ScCu2Al3 (space group P6/mmm) by HSE -> average DOS within approximately ±0.2 eV of the Fermi level 0.228 states/eV per atom
Cu2PbSiTe4 (space group I222) by GGA-PBEsol -> V/N 26.5 Å^3/atom